DFT results

| formula | functional | remark | result |
|---|---|---|---|
| amorphous 25.2In2O3-39.5SnO2-24.5MgO-10.9Ga2O3 (mol%) | r2SCAN with HSE06's shift | a learned potential made the glass | index of refraction at 633 nm 2.016 |
| a-Ge32As14Se54 | r2SCAN meta-GGA | a learned potential made the glass | static k value 12.1 |
| a-As39Se42S19 | r2SCAN meta-GGA | a learned potential made the glass | static k value 9.77 |
| amorphous Sn57Ga25In18 oxide | r2SCAN with HSE06's shift | a learned potential made the glass | index of refraction at 633 nm 2.042 |